DFT results

r²SCAN on r²SCAN+rVV10 geometries predicts that an unsupported (101) thin film of I41/amd anatase TiO2 with a thickness of 4 metal-atom layers (2×1 supercell, 5 H2O adsorbed on each surface per 39 Å² cell) (remark: not checked against measurements; these methods wrongly put other TiO2 phases below rutile) has an excess energy over bulk rutile (space group P42/mnm) and isolated H2O at 0 K of -323.9 meV per cation and an excess energy of the underlying bulk polymorph over bulk rutile (P42/mnm) of -42.5 meV per cation.